First-principles data

[DFT-LDA] monoclinic Mg₅Ag₉ (Cm): average volume per atom = 17 Å^3/atom